Computed values

* PtBrCl3 (Cc): r2SCAN+rVV10 distance to the next valence band 0.02 eV
* indium vanadate (Pnc2): r2SCAN meta-GGA distance to the next valence band 0.05 eV
* Ba5B4TeO14 (P4/mnc): r2SCAN meta-GGA distance to the next valence band 0.00 eV
* Ba4Ga2Te2S5 (P4/mbm): r2SCAN+rVV10 distance to the next valence band 0.00 eV
* strontium zinc aluminum oxide (Sr3ZnAl4O10) (Pca21): r2SCAN meta-GGA distance to the next valence band 0.00 eV
* half-Heusler BiNiTm: r2SCAN meta-GGA distance to the next valence band 0.00 eV
* Ti2La2O5S2 (I4/mmm): r2SCAN meta-GGA distance to the next valence band 0.00 eV
* SrRb2P2O7 (C2/c): r2SCAN meta-GGA distance to the next valence band 0.00 eV
* zirconium tin selenide (ZrSnSe3) (Pnma): r2SCAN+rVV10 distance to the next valence band 0.00 eV
* cesium cadmium chloride (Cs6CdCl8) (Fm-3m): r2SCAN+rVV10 distance to the next valence band 0.00 eV
* strontium nitride (Ia-3): r2SCAN meta-GGA distance to the next valence band 0.00 eV
* indium tin telluride (In2SnTe4) (P-42m): r2SCAN+rVV10 distance to the next valence band 1.40 eV
* lithium terbium telluride (LiTbTe2) (P-3m1): r2SCAN+rVV10 distance to the next valence band 0.00 eV
* cesium sodium phosphide (CsNa2P) (Pmmn): r2SCAN+rVV10 distance to the next valence band 0.04 eV
* Ga2Na2GeS6 (Fdd2): r2SCAN meta-GGA distance to the next valence band 0.02 eV
* C14H18N4O12Zn (P-1): r2SCAN+rVV10 distance to the next valence band 0.24 eV
* strontium yttrium gold sulfide (SrYAuS3) (Cmcm): r2SCAN meta-GGA distance to the next valence band 0.00 eV
* lithium samarium holmium sulfide (Li3SmHo2S6) (C2/m): r2SCAN meta-GGA distance to the next valence band 0.08 eV
* NiAs-type barium oxide (P63/mmc): r2SCAN meta-GGA distance to the next valence band 0.00 eV
* rubidium lithium cadmium telluride (RbLiCdTe2) (I-4m2): r2SCAN+rVV10 distance to the next valence band 0.00 eV
* silver palladium fluoride (Ag2PdF6) (P42/mnm): r2SCAN meta-GGA distance to the next valence band 0.00 eV
* Cs7O2Br3 (I4/mmm): r2SCAN+rVV10 distance to the next valence band 0.00 eV
* C32H26F10N2O4 (P-1): r2SCAN+rVV10 distance to the next valence band 0.00 eV
* CrPrO4Cl (C2/m): r2SCAN meta-GGA distance to the next valence band 0.28 eV
* magnesium platinum oxide (Mg2Pt3O8) (R-3m): r2SCAN meta-GGA distance to the next valence band 0.18 eV
* AlSiO3 (P-31m): r2SCAN meta-GGA distance to the next valence band 1.26 eV
* copper gold telluride (CuAu3Te2) (R-3m): r2SCAN+rVV10 distance to the next valence band 0.00 eV
* C13H15N5O2S (P-1): r2SCAN+rVV10 distance to the next valence band 0.00 eV
* lithium terbium dysprosium selenide (Li3TbDy2Se6) (C2/m): r2SCAN meta-GGA distance to the next valence band 0.02 eV
* FrNa2Be6(BO3)5 (C2): r2SCAN meta-GGA distance to the next valence band 0.00 eV
* silver tetrachloropalladate (Cmce): r2SCAN meta-GGA distance to the next valence band 0.15 eV
* Ag2ZnF8 (P4/mcc): r2SCAN meta-GGA distance to the next valence band 0.00 eV